With ωB97M-V/SMD//B3LYP-D4 with no outer waters, we obtain for [Zn(C4H13N3)(H2O)3]²⁺(aq) (octahedral, singlet, ligand bound by 3 amine N; ligand, in any protonation state: diethylenetriamine) a Zn IAO atomic charge of 1.52 e, an intrinsic atomic orbital charge on the diethylenetriamine ligand of 0.31 e, an average net charge per water ligand from IAO population analysis of 0.06 e and a most positive H atomic charge (IAO) of 0.432 e.